DFT results

| Compound | System | Theory | Remark | Intrinsic activation energy (relative to the adsorbed reactant) [eV] | Transition-state energy vs. reactants at infinite separation [eV] | Reverse activation energy from the adsorbed products [eV] | Effective activation energy E_a,eff (largest uphill climb from any state to a later one, desorption included) [eV] |
|---|---|---|---|---|---|---|---|
| α-cristobalite SiO2(101) with 4.9 × 10¹⁴ F atoms per cm² | ligand transfer F* + SiCl(CH3)3 → Cl* + SiF(CH3)3, which hands Cl to a top Si atom (originally bonded to 3 O and 1 F), 1.63 nm² cell | ωB97M-V//r2SCAN+rVV10 | r2SCAN+rVV10 missed its lab check on barriers | 1.91 | 1.44 | 1.66 | 1.91 |